formula  symmetry  system  functional  remark  density of states within about 0.4 eV of the Fermi energy [states/eV per atom]
SiGe5C2  P-42m, No. 111  -  DFT (PBE)  doubtful  0.111
TiNiSi2  Pmmn, No. 59  -  DFT (PBE)  -  0.449
ScZrGa2Ge2  C2, No. 5  Hf incorporated on the Sc sublattice (Hf_Sc), 1/6 substitution  DFT (PBEsol)  -  0.412
Ge5Sn  P3m1, No. 156  -  SCAN  -  0.065